First-principles data

At the detailed balance with unit sticking on r²SCAN+rVV10//rev-vdW-DF2 level, Al(CH3CH(CH2)CH3)2(dmap) adsorbed on Al/Ni-terminated NiAl(110) (dmap: 1-dimethylamino-2-propoxide) (remark: the same calculation in rev-vdW-DF2 missed its lab check on binding energies) shows a log10 of the desorption rate constant in s⁻¹ (200 °C) of -1.1, a log10 of the desorption rate constant in s⁻¹ (300 °C) of 2.4 and a log10 of the desorption rate constant in s⁻¹ (400 °C) of 4.9.
According to r²SCAN, Si-vacancy-assisted migration of Si-site P in MnP-type nickel monosilicide (path: the lowest for long-range travel) (remark: a rival form or path lies close; not checked against measurements) has a lowest principal value of the saddle's elastic dipole less the ground state's orientation average (positive if it expands the crystal) of 2.2 eV, a middle principal value of the saddle's elastic dipole less the ground state's orientation average (positive if it expands the crystal) of 6.5 eV and a highest principal value of the saddle's elastic dipole less the ground state's orientation average (positive if it expands the crystal) of 8.9 eV.
At the r²SCAN+rVV10 level, a Cl atom (bonded to Ta, and to 2 Mo of the surface; one of 2 alike) of intact adsorbed TaCl5 on O(2×1)/Mo(110) with threefold-hollow adsorption at θ_O = 0.5 (surface coverage 0.89 nm⁻²) (remark: at best metastable, as a reacted form is lower) shows a bond length Cl-Ta of 2.56 Å, a shortest bond length Cl-Mo (to the surface) of 2.70 Å, a longest bond length Cl-Mo (to the surface) of 2.75 Å and a height above the adsorbate-free surface's top heavy atom of 1.3 Å.
At the TASK level, O interstitial near the amorphous HfO2/amorphous InGaZnO4 interface (1.4 Å inside a-InGaZnO4 from interface 1, coordinated by 1 O (q = +2) or by 1 Ga and 3 Zn (q = -2)) (remark: one site in one model; includes a wider rearrangement of the stack; the defect moves or rebonds away from this site; the same calculation in HSE06 missed its lab check) shows an effective correlation energy U (charge 0) of 1.39 eV and an effective correlation energy U (charge -1) of -0.29 eV.